Q: What does r2SCAN give for orthorhombic Al4Ag4Sc3 (Immm)?
A: The elastic stiffness C11 is 122 GPa, the elastic stiffness C12 is 54.7 GPa, the elastic stiffness C13 is 63.1 GPa, the elastic stiffness C22 is 192 GPa, the elastic stiffness C23 is 61.8 GPa and the elastic stiffness C33 is 184 GPa.

Task: estimate the r2SCAN result for tetragonal Al2FeSe4 (I-4).
Answer: elastic stiffness C11 52.4 GPa, elastic stiffness C12 36.0 GPa, elastic stiffness C13 34.4 GPa, elastic stiffness C33 59.3 GPa, elastic stiffness C44 34.0 GPa and elastic stiffness C66 26.4 GPa

Q: What does r2SCAN give for tetragonal Zr3Mg (P4/mmm)?
A: The modulus of rigidity is 36.9 GPa, the elastic modulus is 95.1 GPa, the Poisson's ratio is 0.29, the mass per unit volume is 5.34 g/cm^3, the K is 74.6 GPa and the universal anisotropy index (5G_V/GR + KV/KR − 6) is 1.6.

Q: What does r2SCAN give for Sc4Pd2AgGa (R-3m)?
A: The Sc–Pd nearest-neighbor distance is 2.84 Å, the Sc–Ga nearest-neighbor distance is 2.88 Å and the Sc–Ag nearest-neighbor distance is 2.90 Å.

Q: What does HSE06 give for monoclinic NaInI4O12 (P21/c)?
A: The calculated minimum direct band gap is 4.61 eV, the calculated band gap in the presence of spin-orbit coupling is 4.45 eV and the calculated minimum direct band gap with spin-orbit coupling is 4.56 eV.

Task: estimate the r²SCAN+rVV10 result for triclinic CaBr4 (P-1).
Answer: principal component of the electric field gradient at the calcium site 1.29 ×10²¹ V/m², η of the EFG at Ca 0.30, Ca quadrupolar coupling magnitude 1.27 MHz and highest zero-field quadrupole resonance frequency of the Ca nuclei 0.269 MHz

Task: estimate the r2SCAN result for SrCaIr2Si2 (P4mm).
Answer: interband part of Im ε(ω) at a photon energy of 0.5 eV 18, interband part of Im ε(ω) at a photon energy of 0.75 eV 11, interband part of Im ε(ω) at a photon energy of 1 eV 11, interband part of Im ε(ω) at a photon energy of 1.25 eV 13, interband part of Im ε(ω) at a photon energy of 1.5 eV 13 and interband part of Im ε(ω) at a photon energy of 2 eV 12

Task: estimate the r2SCAN result for monoclinic Ga5Cu2Sc5 (C2/m).
Answer: absorption cross section per unit volume of a small sphere in water from 400 to 700 nm 15 μm²/μm³ and absorption cross section per unit volume of a small sphere in water from 700 to 1350 nm 5.1 μm²/μm³